LiZnP [F-43m]
functional: the study of doping limits (r2SCAN, against HSE06's band edges)
depth of the n-type pinning level below the bottom of the conduction band: 0.66 eV
p-type doping limit above the VBM: -0.29 eV

Dy$_{4}$RuTe [Pnma, orthorhombic]
functional: HSE06
remark: 4f levels left out
theoretical band gap: 0.00 eV

TiSi$_{2}$O$_{6}$ [C2/c, monoclinic]
functional: HSEsol
formation enthalpy: -3.07 eV atom⁻¹

orthorhombic CaTiO3 [Pnma]
functional: a search for hops corrected in HSE06 (with a learned potential, which alone relaxed some or all structures)
remark: here with no correction for the supercell's size
HSE06 migration energy for three-dimensional vacancy-mediated O diffusion: 0.34 eV

ZnMoO$_{4}$ [P$\bar{1}$, triclinic]
functional: r2SCAN+U
theoretical density: 4.34 g/cm^3
E$_{compound}$ − E$_{competing}$ phases: 7 meV atom⁻¹
expt.: density 4.34 g/cm³

Cu$_{8}$Mg$_{16}$PtIn$_{7}$Se$_{32}$ [P1, triclinic]
functional: r2SCAN+rVV10
incompressibility: 55 GPa

Sr2NiMoO6 [I4/m]
functional: r2SCAN+U, with faces that a learned potential relaxed and DFT didn't
energy of formation of a 5 nm nanocrystal based on surface slabs optimised with an ML potential instead of DFT: -2.375 eV atom⁻¹

Dy$_{5}$Tl$_{4}$ [P6$_{3}$/mcm, hexagonal]
functional: r2SCAN
average volume per atom: 27.5 Å^3/atom

Sr$_{3}$LaMn$_{2}$O$_{8}$ [Amm2, orthorhombic], (100) face
functional: r2SCAN
surface energy: 1.07 J m-2

LiMgAsO4 [Pnma]
functional: HSE06
theoretical smallest direct band-gap energy E$_{g}$,dir: 5.85 eV
theoretical density: 3.73 g/cm^3
E$_{compound}$ − E$_{competing}$ phases: 7 meV atom⁻¹

bixbyite In$_{2}$O$_{3}$ [Ia$\bar{3}$, cubic], Co interstitial (Co$_{i}$)
functional: the study of a defect (r2SCAN, against HSE06's band edges)
defect formation energy at mid-gap under the most favorable growth conditions: 0.30 eV
Co_i formation energy (E$_{F}$ at midgap, elemental Co reference): 0.30 eV

AgCuAl2Se4 [I-42m], (001) surface
functional: r2SCAN
remark: may be polar
surface energy: 1.07 J m-2

B2 PdCu [Pm-3m], (110) surface
functional: RPBE
ΔE_H (RPBE): -0.39 eV

MoGeSi [P4/nmm]
functional: r2SCAN
lowest energy change on exchanging the positions of two dissimilar atoms: 0.59 eV

TaS5 [P21/m]
functional: rev-vdW-DF2
theoretical density: 4.44 g/cm^3
E$_{compound}$ − E$_{competing}$ phases: 86 meV atom⁻¹
Fermi-level density of states: 0.30 per eV per atom

BiInO$_{4}$ [P2$_{1}$/c, monoclinic]
functional: r2SCAN
net magnetization: 0.00 μB per atom

Mg$_{2}$SnSe$_{4}$ [Pnma, orthorhombic]
functional: r2SCAN
net magnetization: 0.00 μB per atom

CoB$_{12}$S$_{11}$O$_{54}$ [P1, triclinic]
functional: r2SCAN+rVV10
theoretical density: 2.85 g/cm^3
E$_{compound}$ − E$_{competing}$ phases: 44 meV atom⁻¹
cohesive energy: 5.16 eV atom⁻¹

Na$_{2}$MgCl$_{4}$ [Pbam, orthorhombic]
functional: r2SCAN+rVV10
theoretical density: 2.32 g/cm^3
E$_{compound}$ − E$_{competing}$ phases: 5 meV atom⁻¹
cohesive energy: 3.51 eV atom⁻¹

HoRuSi$_{2}$ [P2$_{1}$/m, monoclinic]
functional: r2SCAN
H adsorption energy (r2SCAN): -0.552 eV

Cu$_{2}$IrO$_{5}$ [C2/c, monoclinic]
functional: r2SCAN
theoretical density: 8.02 g/cm^3
E$_{compound}$ − E$_{competing}$ phases: 70 meV atom⁻¹
cohesive energy: 4.33 eV atom⁻¹
Fermi-level density of states: 0.41 per eV per atom

Pd5CdAs [P4/mmm]
functional: r2SCAN
average volume per atom: 16.1 Å^3/atom

Pd$_{4}$Si [Cmmm, orthorhombic], (021) face
functional: r2SCAN
surface energy: 1.54 J m-2

RaNb$_{2}$O$_{6}$ [P2$_{1}$/c, monoclinic], (001) face
functional: r2SCAN
surface energy: 0.73 J m-2